Calculated properties

TiVGe₂ (space group Cmmm) / PET-OMAD-S (machine-learned potential) / E_f -0.34 eV atom⁻¹